Simulation summary

Compound & Symmetry & Functional & Formation energy [eV per atom] & experimental value \\
\hline
orthorhombic intermetallic Sr$_{2}$CaPt$_{2}$ & No. 71 & DFT (r2SCAN) & -0.79 & - \\
monoclinic BaSn$_{2}$GeBr$_{8}$ & No. 10 & r²SCAN+rVV10 & -1.11 & - \\
monoclinic intermetallic Sc$_{2}$Mg$_{3}$Al$_{3}$ & No. 6 & DFT (r2SCAN) & -0.24 & - \\
AgHgRhF6 & P-31c & DFT (r2SCAN) & -1.60 & - \\
tetragonal intermetallic V$_{2}$CoPd$_{9}$ & No. 123 & DFT (r2SCAN) & -0.19 & - \\
orthorhombic intermetallic LaYNiRh & No. 38 & DFT (r2SCAN) & -0.55 & - \\
trigonal Rb$_{3}$KBe$_{2}$F$_{8}$ (rubidium potassium beryllium fluoride) & No. 164 & DFT (r2SCAN) & -3.28 & - \\
monoclinic Cs$_{2}$PuBr$_{4}$F$_{2}$ & No. 12 & r²SCAN+rVV10 & -2.45 & - \\
H2O & C2221 & r²SCAN+rVV10 & -1.01 & H2O (ice, P63/mmc): formation enthalpy -292.05 kJ/mol (298 K) \\
orthorhombic Fe$_{2}$Si$_{3}$ (iron silicide) & No. 60 & DFT (r2SCAN) & -0.20 & - \\
CsCd2InCl6 & Cmcm & r²SCAN+rVV10 & -1.50 & - \\
monoclinic Rb$_{2}$Ba$_{2}$NpO$_{6}$ (rubidium barium neptunium oxide) & No. 12 & r²SCAN+U & -2.72 & - \\
orthorhombic intermetallic V$_{4}$W$_{3}$Ru & No. 47 & DFT (r2SCAN) & -0.20 & - \\
Ca3Cu9Ga2 & Immm & DFT (r2SCAN) & -0.15 & - \\
rhombohedral SrAg$_{8}$Se$_{6}$ (strontium silver selenide) & No. 148 & DFT (r2SCAN) & -0.36 & - \\
triclinic RbTl$_{2}$MnI$_{6}$ (rubidium thallium manganese iodide) & No. 1 & r²SCAN+U+rVV10 & -0.80 & - \\
triclinic C$_{7}$H$_{13}$FeNO$_{9}$ & No. 2 & r²SCAN+U+rVV10 & -0.82 & - \\
LiCr2TiSe6 & P-3m1 & r²SCAN+rVV10 & -1.02 & - \\
Bi2Se & P-3m1 & r²SCAN+rVV10 & -0.19 & - \\
cubic FeZrTe (iron zirconium telluride) & No. 216 & DFT (r2SCAN) & -0.44 & - \\
Pd9PtAu2 & P4/mmm & DFT (r2SCAN) & -0.04 & - \\
W2(PO4)3 & P21/c & r²SCAN+U & -2.33 & - \\
rhombohedral MnZrO$_{3}$ (manganese zirconium oxide) & No. 148 & r²SCAN+U & -3.05 & - \\
SrPdGeSi2 & I4mm & DFT (r2SCAN) & -0.53 & - \\
CaAu2F8 & Pnnm & DFT (r2SCAN) & -2.05 & - \\
hexagonal YRhSb (yttrium rhodium antimonide) & No. 189 & DFT (r2SCAN) & -1.07 & - \\
orthorhombic intermetallic SrPdPt & No. 74 & DFT (r2SCAN) & -0.81 & - \\
CrNiRuRh & Pmmm & DFT (r2SCAN) & 0.01 & - \\
orthorhombic Tl$_{3}$NpTe$_{4}$ (thallium neptunium telluride) & No. 65 & r²SCAN+rVV10 & -0.59 & - \\
tetragonal TiMnRuGe (titanium manganese ruthenium germanide) & No. 119 & DFT (r2SCAN) & -0.45 & - \\
tetragonal MgRu$_{2}$As$_{2}$ (magnesium ruthenium arsenide) & No. 139 & DFT (r2SCAN) & -0.35 & - \\
tetragonal intermetallic CaY$_{2}$Ga$_{9}$ & No. 123 & DFT (r2SCAN) & -0.45 & - \\